{"formula": "Sc2AlSb", "sg": "Cmcm, No. 63", "case": "on the lattice of Sc2SnSb", "xc": "DFT-PBEsol", "bulk modulus [GPa]": 57}
{"formula": "LaAu", "sg": "Pm-3m, No. 221", "xc": "DFT-r2SCAN", "bulk modulus [GPa]": 72}
{"formula": "HfSi3C4", "sg": "Amm2", "xc": "DFT-r2SCAN", "bulk modulus [GPa]": 195}
{"formula": "Au2AlGaO4", "sg": "R-3m, No. 166", "xc": "MACE-MPA-0+D3(BJ) (machine-learned potential)", "bulk modulus [GPa]": 161}
{"formula": "Hf6AlGaN", "sg": "P3m1", "xc": "PET-OMat-S (machine-learned potential)", "bulk modulus [GPa]": 127}
{"formula": "Ba7Y3O2", "sg": "Cmmm, No. 65", "case": "on the lattice of Ba7In3O2", "xc": "DFT-PBEsol", "bulk modulus [GPa]": 30}
{"formula": "CoPtCu5", "sg": "R3m, No. 160", "xc": "MACE-MPA-0 (machine-learned potential)", "bulk modulus [GPa]": 154}
{"formula": "Pt2CuSi", "sg": "Fmmm, No. 69", "xc": "PET-OMat-S (machine-learned potential)", "bulk modulus [GPa]": 191}
{"formula": "Ca2BiI", "sg": "R-3m", "xc": "DFT (LDA)", "bulk modulus [GPa]": 31}
{"formula": "Co5RuAl6", "sg": "Cmmm", "xc": "DFT-PBEsol", "bulk modulus [GPa]": 198}
{"formula": "Ga4Al3N7", "sg": "R3m", "xc": "PET-OMAD-S (machine-learned potential)", "bulk modulus [GPa]": 245}
{"formula": "AuCoS2", "sg": "R-3m, No. 166", "xc": "DFT-r2SCAN", "bulk modulus [GPa]": 117}
{"formula": "BeMg2Te2Se", "sg": "Cm, No. 8", "xc": "PET-MAD-S 1.6 (machine-learned potential)", "bulk modulus [GPa]": 42}
{"formula": "Pd2PtCd2O8", "sg": "C2/m, No. 12", "xc": "MACE-MPA-0 (machine-learned potential)", "bulk modulus [GPa]": 98}
{"formula": "CdZn3S2Se2", "sg": "Pmm2, No. 25", "xc": "DFT-r2SCAN", "bulk modulus [GPa]": 67}
{"formula": "Sr2RuAuZn6", "sg": "C2/m, No. 12", "xc": "PET-MAD-S 1.6 (machine-learned potential)", "remark": "doubtful", "bulk modulus [GPa]": 63}